Simulation summary

Formula  Space group  Case  Theory  Energy quantum of the softest of the three localised iodine vibrations with the host held fixed [meV]  I LVM energy (middle of 3 modes, fixed host) [meV]  ħω_max of the three I modes (fixed host) [meV]
PtAl2  Fm-3m  interstitial I, most stable site, I takes a site of Pt and pushes that atom out, I next to 8 Al and 1 Pt, host Pt displaced off the lattice sites  r2SCAN  12  12  14